Calculated properties

[PBEsol on r²SCAN geometries] Mo3Si (trimolybdenum silicide) (Pm-3n), V solute, chemical potentials bounded by the elemental phases or spontaneous vacancy formation, competing compounds not considered (remark: the same calculation in r2SCAN missed its lab check): Q (V_Mo mechanism, equilibrium, Mo-rich, from the most stable site) = 5.34 eV, activation energy for Mo-vacancy-mediated diffusion at equilibrium under Si-rich conditions, referenced to the most stable site = 4.84 eV
[PBEsol on r²SCAN geometries] Mo3Al (Pm-3n), Si solute, chemical potentials bounded by the elemental phases or spontaneous vacancy formation, competing compounds not considered (remark: the same calculation in r2SCAN missed its lab check; this route is in doubt): Q (V_Mo mechanism, equilibrium, Mo-rich, from the most stable site) = 7.37 eV, activation energy for Mo-vacancy-mediated diffusion at equilibrium under Al-rich conditions, referenced to the most stable site = 5.78 eV